DFT results

Cr$_{5}$Ge$_{3}$(100) surface (space group I4/mcm), Cr termination above Ge
functional: r2SCAN meta-GGA
work function Φ: 4.16 eV